Calculated properties

formula; case; functional; remark; relative energy of the final state (zero = neutral passivated site alone + NH3 gas) [eV]
Si dangling bond with one Ge, one O and one Si neighbour near the interface of HfO2/SiO2 on (001)-oriented Si0.75Ge0.25 strained to Si; 0.6 Å into the Si0.75Ge0.25 from interface 1, the upper (001) face of Si0.75Ge0.25 against SiO2, total charge 0, reaction: Si-H + NH3 → Si-NH2 + H2; HISS; "one path at one site in one model; an end point may not be fully relaxed; the path dips below its end; the products have a lower arrangement; not checked against measurements"; 1.01